First-principles data

Ca2NiIrO6 (P21/c, no. 14) / r²SCAN+U (remark: without LO-TO splitting) / highest optical phonon frequency at Γ: 725 cm^-1
Sr6AlRu2O12 (C2/m, no. 12) / DFT-r2SCAN (remark: without LO-TO splitting) / highest optical phonon frequency at Γ: 782 cm^-1
MnTiSnO6 (P42nm) / r²SCAN+U (remark: without LO-TO splitting) / highest optical phonon frequency at Γ: 787 cm^-1
C12H26Cl2N2O2 (P-1, no. 2) / r²SCAN+rVV10 (remark: without LO-TO splitting) / highest optical phonon frequency at Γ: 3409 cm^-1
Ag2AlSbTe4 (I-4, no. 82) / r²SCAN+rVV10 (remark: without LO-TO splitting) / highest optical phonon frequency at Γ: 292 cm^-1
Np(PO4)F (P21/c) / DFT-r2SCAN (remark: without LO-TO splitting) / highest optical phonon frequency at Γ: 1171 cm^-1
Na2S4O6·2H2O (C2, no. 5) / DFT-r2SCAN (remark: without LO-TO splitting) / highest optical phonon frequency at Γ: 3729 cm^-1
cubic Ba2BiTaO6 (Fm-3m) / DFT-r2SCAN (remark: has imaginary modes; without LO-TO splitting) / highest optical phonon frequency at Γ: 809 cm^-1